Calculated properties

At the r²SCAN+DMFT at 600 K, paramagnetic level, triclinic CuNi3O6 (space group P-1, #2) (double counting: following, bands: r2scan, kelvin: 600) shows a paramagnet's gap by DMFT of 0.0 eV, a lasting local moment by DMFT of 0.88 μB and an instantaneous local moment by DMFT of 1.317 μB.